{"formula": "ordered CdSe0.6Te0.4", "sg": "R3m", "case": "ε_[0001] = -0.75%, uniaxial", "xc": "N12", "E_strain [meV atom⁻¹]": 0.405, "uniaxial normal stress (compression negative) [GPa]": -0.426}
{"formula": "Lu2InSn3O6 (lutetium indium tin oxide)", "sg": "C2/m", "case": "(010) plane strained biaxially by -3%, remaining dimensions unchanged", "xc": "SevenNet-l3i5 (machine-learned potential)", "E_strain [meV atom⁻¹]": 27.64, "direction-averaged in-plane stress σip (positive for tension) [GPa]": -10.02}
{"formula": "La4Se3SCl4", "sg": "Pm", "case": "+1.2% biaxial strain in the (001) plane", "xc": "r2SCAN meta-GGA", "E_strain [meV atom⁻¹]": 2.510, "direction-averaged in-plane stress σip (positive for tension) [GPa]": 1.309}
{"formula": "GeSiC", "sg": "P3m1", "case": "-2% uniaxial strain along [0001]", "xc": "r2SCAN meta-GGA", "remark": "doubtful", "E_strain [meV atom⁻¹]": 5.000}
{"formula": "Al4As2InP3", "sg": "Imm2", "case": "-2.4% (001) biaxial strain", "xc": "GFN1-xTB (tight binding)", "E_strain [meV atom⁻¹]": 7.479, "direction-averaged in-plane stress σip (positive for tension) [GPa]": -2.316}
{"formula": "Hf2SnS3Se3", "sg": "P3m1", "case": "+3% biaxial strain in the (0001) plane, other dimensions held", "xc": "DFT-LDA", "E_strain [meV atom⁻¹]": 17.58, "direction-averaged in-plane stress σip (positive for tension) [GPa]": 4.209}
{"formula": "ordered Mg0.75Zn0.25O", "sg": "Pmmm", "case": "ε_[010] = -2%, uniaxial", "xc": "PET-OMAD-S+D3(BJ) (machine-learned potential)", "E_strain [meV atom⁻¹]": 3.182, "uniaxial normal stress (compression negative) [GPa]": -5.669}
{"formula": "Heusler Co2GaMn", "sg": "Fm-3m", "case": "ε_[111] = +4.5%, uniaxial", "xc": "HSE06 hybrid DFT", "remark": "doubtful", "E_strain [meV atom⁻¹]": 17.62, "uniaxial normal stress (compression negative) [GPa]": 8.400}
{"formula": "Ga2SeTe2", "sg": "Imm2", "case": "+2% (001) biaxial strain", "xc": "DFT (PBEsol)", "E_strain [meV atom⁻¹]": 4.479, "direction-averaged in-plane stress σip (positive for tension) [GPa]": 1.192}
{"formula": "CsCaP", "sg": "P4/nmm", "case": "-0.5% biaxial strain in the (001) plane", "xc": "r2SCAN+D4", "E_strain [meV atom⁻¹]": 0.257, "direction-averaged in-plane stress σip (positive for tension) [GPa]": -0.239}
{"formula": "AlN", "sg": "F-43m", "case": "-1.5% uniaxial strain along [111], other dimensions held", "xc": "r2SCAN meta-GGA", "E_strain [meV atom⁻¹]": 3.735, "uniaxial normal stress (compression negative) [GPa]": -7.315}
{"formula": "TiRhAs", "sg": "F-43m", "case": "+2% uniaxial strain along [111], other dimensions held", "xc": "MACE-MPA-0 (machine-learned potential)", "E_strain [meV atom⁻¹]": 4.505, "uniaxial normal stress (compression negative) [GPa]": 4.120}
{"formula": "ZrPtGa", "sg": "P63/mmc", "case": "+1.5% uniaxial strain along [11-20]", "xc": "rev-vdW-DF2", "remark": "doubtful", "E_strain [meV atom⁻¹]": 2.525}
{"formula": "Al2As3Ga3P2", "sg": "Cm", "case": "applied [001]–[010] shear of +1.5%", "xc": "MACE-MPA-0 (machine-learned potential)", "E_strain [meV atom⁻¹]": 0.821, "τ_shear [GPa]": 0.783}
{"formula": "wolframite-type ScNbO4", "sg": "P2/c", "case": "+2% uniaxial strain along [001]", "xc": "r2SCAN meta-GGA", "E_strain [meV atom⁻¹]": 3.135, "uniaxial normal stress (compression negative) [GPa]": 4.344}
{"formula": "full-Heusler TaFe2Al", "sg": "Fm-3m", "case": "+2.4% biaxial strain in the (110) plane", "xc": "r2SCAN meta-GGA", "E_strain [meV atom⁻¹]": 21.28, "direction-averaged in-plane stress σip (positive for tension) [GPa]": 10.86}
{"formula": "GeLa2MgO6", "sg": "R-3", "case": "+3% [11-20] uniaxial strain, lateral dimensions fixed", "xc": "DFT-LDA", "E_strain [meV atom⁻¹]": 9.101, "uniaxial normal stress (compression negative) [GPa]": 8.370}
{"formula": "Cs2PbBr4", "sg": "C2/m", "case": "+2% biaxial strain in the (010) plane, other dimensions held", "xc": "DFT (PBEsol)", "E_strain [meV atom⁻¹]": 3.326, "direction-averaged in-plane stress σip (positive for tension) [GPa]": 0.646}
{"formula": "tetragonal zircon BiO4V", "sg": "I4_1/amd", "case": "ε_[001] = +3%, uniaxial", "xc": "DFT (PBEsol)", "E_strain [meV atom⁻¹]": 7.793, "uniaxial normal stress (compression negative) [GPa]": 5.750}
{"formula": "Al2Ga4N4PSb", "sg": "Cm", "case": "+3% (100) biaxial strain", "xc": "PET-OMat-S (machine-learned potential)", "E_strain [meV atom⁻¹]": 20.82, "direction-averaged in-plane stress σip (positive for tension) [GPa]": 6.945}
{"formula": "TiAgB (titanium silver boride)", "sg": "Cmcm", "case": "-1.2% (100) biaxial strain", "xc": "MACE-MPA-0 (machine-learned potential)", "E_strain [meV atom⁻¹]": 2.693, "direction-averaged in-plane stress σip (positive for tension) [GPa]": -2.767}
{"formula": "Al3C2NTi6", "sg": "Cm", "case": "+1.2% (010) biaxial strain", "xc": "MACE-MPA-0 (machine-learned potential)", "E_strain [meV atom⁻¹]": 3.542, "direction-averaged in-plane stress σip (positive for tension) [GPa]": 3.416}
{"formula": "chalcopyrite AgGaS2", "sg": "I-42d", "case": "-4.5% biaxial strain in the (001) plane", "xc": "optB88-vdW", "E_strain [meV atom⁻¹]": 16.76, "direction-averaged in-plane stress σip (positive for tension) [GPa]": -2.766}
{"formula": "InGaAlAs3 (indium gallium aluminum arsenide)", "sg": "P3m1", "case": "ε_[0001] = +1.5%, uniaxial", "xc": "r2SCAN+D3(BJ)", "E_strain [meV atom⁻¹]": 2.104, "uniaxial normal stress (compression negative) [GPa]": 1.914}
{"formula": "BaYF5 (barium yttrium fluoride)", "sg": "P4/mmm", "case": "-2.25% (001) biaxial strain", "xc": "DFT (PBEsol)", "E_strain [meV atom⁻¹]": 9.244, "direction-averaged in-plane stress σip (positive for tension) [GPa]": -4.954}
{"formula": "LaLuY2O6 (lanthanum lutetium yttrium oxide)", "sg": "Pm", "case": "ε_[100] = -0.5%, uniaxial", "xc": "DFT (PBEsol)", "E_strain [meV atom⁻¹]": 0.130, "uniaxial normal stress (compression negative) [GPa]": -0.604}
{"formula": "Na4RaP2", "sg": "R-3m", "case": "-2% uniaxial strain along [1-100]", "xc": "r2SCAN+D3(BJ)+SOC", "E_strain [meV atom⁻¹]": 2.102, "uniaxial normal stress (compression negative) [GPa]": -1.342}
{"formula": "Ga2In3P4Sb", "sg": "R3m", "case": "+0.8% (0001) biaxial strain", "xc": "PET-OMAD-S (machine-learned potential)", "E_strain [meV atom⁻¹]": 1.209, "direction-averaged in-plane stress σip (positive for tension) [GPa]": 0.942}
{"formula": "Sr6S5Se", "sg": "C2/m", "case": "+1.5% biaxial strain in the (001) plane", "xc": "r2SCAN meta-GGA", "E_strain [meV atom⁻¹]": 3.628, "direction-averaged in-plane stress σip (positive for tension) [GPa]": 1.354}
{"formula": "Mg2NbPd3 intermetallic", "sg": "P4/mmm", "case": "(100) plane strained biaxially by +2%, remaining dimensions unchanged", "xc": "N12", "remark": "doubtful", "E_strain [meV atom⁻¹]": 10.24}
{"formula": "AlGaSTe", "sg": "P3m1", "case": "-1.6% (0001) biaxial strain", "xc": "r2SCAN+rVV10", "E_strain [meV atom⁻¹]": 5.014, "direction-averaged in-plane stress σip (positive for tension) [GPa]": -1.948}
{"formula": "HOSeY", "sg": "P2_1/m", "case": "-4.5% (001) biaxial strain", "xc": "WC", "E_strain [meV atom⁻¹]": 29.12, "direction-averaged in-plane stress σip (positive for tension) [GPa]": -6.380}